rev-vdW-DF2//r²SCAN+rVV10 run on clean TiN (100) facet, reaction Mo(PhEt)2 → C16H19Mo* + H* (by C-H scission, on the surface's metal atoms; Mo(PhEt)2 = bis(ethylbenzene)molybdenum) at a full inhibitor layer of aniline (bound by aniline → C6H6N* + ½ H2; 4.5 per nm²), less one molecule per cell,, 1.78 nm² surface unit cell (remark: not checked against measurements; other bonds change too) finished: activation energy from the adsorbed state = 1.77 eV
r²SCAN+rVV10 run on chlorine-passivated Si0.5Ge0.5(100)-2×1 surface with a single Cl bonded to every dimer atom, etch step (*Ge)2(*SiCl)GeCl + H(g) → (*Ge)(*SiCl)GeHCl + *Ge• (H• breaking the Ge-Ge back bond), at a site with one Ge that starts bonded to Cl at 2.16, Ge at 2.44, Ge at 2.45 and Si at 2.47 Å, whose 2.45 Å bond breaks, 1.22 nm² cell (remark: this method missed its lab check on barriers; no saddle was found; one random arrangement of the alloy; semilocal DFT tends to lower or remove radicals' barriers) finished: barrier height above the first point on the reaction path = 0.00 eV
HSE06-D3(BJ)//r²SCAN+rVV10 run on OH-covered SiO2 (101) surface (α-cristobalite model) with 4.9 (Si-O)3Si-OH groups per nm², etch step (*NH)3SiF + HF(g) → (*NH)2SiF2 + *NH2 (HF breaking the Si-N back bond; NH in place of three of the site's O neighbours), surface unit cell of 1.63 nm² (remark: r2SCAN+rVV10 missed its lab check on barriers) finished: activation barrier relative to the adsorbed state = 1.14 eV, TS energy relative to separated reactants = 0.51 eV, activation energy of the reverse reaction = 0.94 eV
rev-vdW-DF2//r²SCAN+rVV10 run on β-Si3N4(0001) with 6.0 NH2 and 6.0 NH per nm², reaction N-H* + SiMe3(NMe2) → N-SiMe3* + HNMe2 (first ligand exchange), 1.50 nm² cell (remark: r2SCAN+rVV10 missed its lab check on barriers) finished: activation barrier relative to the adsorbed state = 1.57 eV, transition state energy with respect to the isolated reactants = 1.11 eV, activation energy of the reverse reaction starting from the adsorbed products = 1.73 eV, overall reaction barrier, maximum energy rise from any state to a subsequent state, including product desorption = 1.57 eV
ωB97M-V//r²SCAN+rVV10 with a CCSD(T) cluster correction run on H-terminated Si(110), reaction SiCl2(g) + H* → SiHCl2* (insertion in a surface bond) at a surface Si atom, surface cell area 1.25 nm² (remark: not checked against measurements) finished: activation barrier relative to the adsorbed state = 0.72 eV, transition state energy with respect to the isolated reactants = 0.35 eV, activation energy of the reverse reaction = 2.17 eV, max(E_j − E_i) over all states i and later states j of the reaction path = 0.72 eV
ωB97M-V//r²SCAN+rVV10 with a CCSD(T) cluster correction run on Cl-covered Ge(110), reaction SiCl2(g) + Cl* → SiCl3* (insertion in a surface bond) at a surface Ge atom, 1.36 nm² cell (remark: not checked against measurements; includes the strain of a crowded layer) finished: activation barrier relative to the adsorbed state = 0.73 eV, transition state energy with respect to the isolated reactants = 0.34 eV, activation energy of the reverse reaction = 2.01 eV, max(E_j − E_i) over all states i and later states j of the reaction path = 0.73 eV
ωB97M-V//r²SCAN+rVV10 run on a-HfO2 with a surface OH coverage of 6.7 per nm², reaction C3H7Cl2Si* + H* → C3H8 + Cl2Si* at a full inhibitor layer of trichloro(propyl)silane (bound by Si(nPr)Cl3 + H* → SiC3H7Cl2* + HCl; 2.5 per nm²), 1.19 nm² surface unit cell (remark: r2SCAN+rVV10 missed its lab check on layers' densities and losses; a lower path may exist; one patch of a glass that a learned potential made) finished: activation energy E_a = 2.52 eV
HSE06-D3(BJ)//r²SCAN+rVV10 run on hydroxylated (0001) surface of α-Al2O3 with a bridging OH density of 15.3 nm⁻², etch step *Al + *OH + HF(g) + NH3(g) → *Al-F + H2O(g) + NH3(g) (HF turning OH into H2O, with NH3 as the proton's relay), surface unit cell of 1.37 nm² (remark: not checked against measurements; a lower path may exist; a surface atom is also pulled from its site) finished: activation barrier relative to the adsorbed state = 1.75 eV, TS energy relative to separated reactants = 0.49 eV, reverse barrier height referenced to an intermediate = 0.42 eV
RPBE//r²SCAN+rVV10 run on OH-terminated disordered RuO2 layer on Ru(0001) at 3.8 OH/nm², modelling native ruthenium oxide, reaction Hacac → C5H7O2* + H* (by C-H scission; Hacac = acetylacetone (enol)), 1.57 nm² surface unit cell (remark: r2SCAN+rVV10 missed its lab check on barriers; a structure isn't fully relaxed; its electronic state is in doubt; one patch of a glass that a learned potential made; the path was followed in a higher electronic state) finished: activation energy from the adsorbed state = 1.00 eV, TS energy relative to separated reactants = 1.66 eV
ωB97M-V//r²SCAN+rVV10 with a CCSD(T) cluster correction run on 4H-SiC(0001), with one H on each top Si atom, reaction Si-H* + SiMe3(NMe2) → Si-SiMe3* + HNMe2 (ligand exchange on a hydrogen-ended surface), 0.98 nm² cell (remark: not checked against measurements; on the hexagonally stacked one of this polytype's two terraces) finished: activation barrier relative to the adsorbed state = 2.79 eV, transition state energy with respect to the isolated reactants = 2.27 eV, activation energy of the reverse reaction starting from the adsorbed products = 1.90 eV, overall reaction barrier, maximum energy rise from any state to a subsequent state, including product desorption = 2.79 eV
HSE06-D3(BJ)//r²SCAN+rVV10 run on ScF3(100) at its fivefold site, ligand transfer F* + AlCl(CH3)2 → CH3* + AlFCl(CH3), which hands CH3 to a top Sc atom (originally bonded to 5 F), surface unit cell of 1.62 nm² (remark: r2SCAN+rVV10 missed its lab check on barriers; a higher saddle may lie on the way; a lower path may exist; the barrier may be largely the molecule's release from another site) finished: activation barrier relative to the adsorbed state = 0.81 eV, TS energy relative to separated reactants = -1.43 eV, E_a,rev (from the adsorbed products) = 0.19 eV
rev-vdW-DF2//r²SCAN+rVV10 run on amorphous MoO3 with 4.1 OH/nm² (model of the native oxide on Mo), reaction O-H* + Ru(C6H6)(chd) → O-Ru(chd)(C6H6·H)* (Ru(C6H6)(chd) = (benzene)(1,3-cyclohexadiene)ruthenium), 1.46 nm² surface unit cell (remark: r2SCAN+rVV10 missed its lab check on barriers; a lower path may exist; from a constrained structure, not a true saddle; its electronic state is in doubt; one patch of a glass that a learned potential made) finished: activation energy from the adsorbed state = 2.20 eV, TS energy relative to separated reactants = 0.74 eV